Simulation summary

At the r2SCAN meta-GGA level, tetragonal CaGeP₂ (space group I4̄2d) shows an average atomic basin volume of calcium from Bader analysis of 15.1 Å^3, an average atomic basin volume of germanium from Bader analysis of 16.1 Å^3 and an average atomic basin volume of phosphorus from Bader analysis of 30.5 Å^3.
According to r2SCAN meta-GGA, orthorhombic Fe₂Pt₅Ga (space group Pbam) has an average atomic basin volume of iron from Bader analysis of 9.7 Å^3, an average atomic basin volume of platinum from Bader analysis of 17.3 Å^3 and an average atomic basin volume of gallium from Bader analysis of 10.2 Å^3.
At the r2SCAN meta-GGA level, monoclinic NaPH₂ (space group C2/c) shows an average atomic basin volume of sodium from Bader analysis of 10.2 Å^3, an average atomic basin volume of phosphorus from Bader analysis of 30.4 Å^3 and an average atomic basin volume of hydrogen from Bader analysis of 9.7 Å^3.
At the r2SCAN meta-GGA level, tetragonal TiNb₂Zn (space group P4mm) shows an average atomic basin volume of titanium from Bader analysis of 12.2 Å^3, an average atomic basin volume of niobium from Bader analysis of 18.4 Å^3 and an average atomic basin volume of zinc from Bader analysis of 17.9 Å^3.
At the r2SCAN meta-GGA level, tetragonal Fe₂RhSi (space group P4mm) shows an average atomic basin volume of iron from Bader analysis of 10.8 Å^3, an average atomic basin volume of rhodium from Bader analysis of 15.8 Å^3 and an average atomic basin volume of silicon from Bader analysis of 10.5 Å^3.
At the r2SCAN meta-GGA level, orthorhombic Y₆Zn₅In (space group Immm) shows an average atomic basin volume of yttrium from Bader analysis of 17.7 Å^3, an average atomic basin volume of zinc from Bader analysis of 27.9 Å^3 and an average atomic basin volume of indium from Bader analysis of 34.4 Å^3.
At the r2SCAN+rVV10 level, tetragonal Ba₈Sb₅I (space group I4̄) shows an average atomic basin volume of barium from Bader analysis of 30.8 Å^3, an average atomic basin volume of antimony from Bader analysis of 55.6 Å^3 and an average atomic basin volume of iodine from Bader analysis of 51.1 Å^3.
At the r2SCAN meta-GGA level, hexagonal PtIn₆Ge₂ (space group P6̄2m) shows an average atomic basin volume of platinum from Bader analysis of 24.6 Å^3, an average atomic basin volume of indium from Bader analysis of 21.7 Å^3 and an average atomic basin volume of germanium from Bader analysis of 24.2 Å^3.
At the r2SCAN meta-GGA level, hexagonal Y₃Mg₃IrCuAg (space group P6̄) shows an average atomic basin volume of yttrium from Bader analysis of 17.4 Å^3, an average atomic basin volume of magnesium from Bader analysis of 8.8 Å^3, an average atomic basin volume of iridium from Bader analysis of 40.8 Å^3, an average atomic basin volume of copper from Bader analysis of 39.5 Å^3 and an average atomic basin volume of silver from Bader analysis of 37.7 Å^3.
At the r2SCAN meta-GGA level, YPd3Zn9 (space group C2/m) shows an average atomic basin volume of yttrium from Bader analysis of 15.9 Å^3, an average atomic basin volume of palladium from Bader analysis of 18.3 Å^3 and an average atomic basin volume of zinc from Bader analysis of 14.6 Å^3.
According to r2SCAN+rVV10, orthorhombic RbBCl₃ (space group Pnnm) has an average atomic basin volume of rubidium from Bader analysis of 26.8 Å^3, an average atomic basin volume of boron from Bader analysis of 4.4 Å^3 and an average atomic basin volume of chlorine from Bader analysis of 29.8 Å^3.
According to r2SCAN meta-GGA, TaWB3 (space group Cmcm) has an average atomic basin volume of tantalum from Bader analysis of 11.0 Å^3, an average atomic basin volume of tungsten from Bader analysis of 13.0 Å^3 and an average atomic basin volume of boron from Bader analysis of 8.0 Å^3.
At the r2SCAN+rVV10 level, trigonal Hg₃SiO₂F₆ (space group P3̄m1) shows an average atomic basin volume of mercury from Bader analysis of 22.0 Å^3, an average atomic basin volume of silicon from Bader analysis of 2.3 Å^3, an average atomic basin volume of oxygen from Bader analysis of 15.2 Å^3 and an average atomic basin volume of fluorine from Bader analysis of 13.8 Å^3.
According to r2SCAN meta-GGA, cubic Cr₄RuPd (space group F4̄3m) has an average atomic basin volume of chromium from Bader analysis of 10.2 Å^3, an average atomic basin volume of ruthenium from Bader analysis of 16.9 Å^3 and an average atomic basin volume of palladium from Bader analysis of 16.1 Å^3.
According to r2SCAN meta-GGA, tetragonal Sr₂MgAg₇ (space group P4̄m2) has an average atomic basin volume of strontium from Bader analysis of 20.4 Å^3, an average atomic basin volume of magnesium from Bader analysis of 8.5 Å^3 and an average atomic basin volume of silver from Bader analysis of 26.4 Å^3.
At the r2SCAN meta-GGA level, orthorhombic Zr₃RhSe (space group Cmcm) shows an average atomic basin volume of zirconium from Bader analysis of 17.2 Å^3, an average atomic basin volume of rhodium from Bader analysis of 28.1 Å^3 and an average atomic basin volume of selenium from Bader analysis of 24.7 Å^3.